First-principles data

| formula | symmetry | case | theory | result |
|---|---|---|---|---|
| zincblende SiGe | - | complex formed by the silicon vacancy and a hydrogen interstitial, ordered alloy, q = 0, point group Cs | PBEsol at r²SCAN's lattice | bond length r(H–Ge) at the defect centre (64-site cell, one-point Brillouin-zone sampling) 1.565 Å |
| alpha-Al2O3 | R-3c | Ge on Al's site next to interstitial H, charge -2, C3 symmetry | PBEsol at r²SCAN's lattice | H–Ge bond length at the defect 1.557 Å |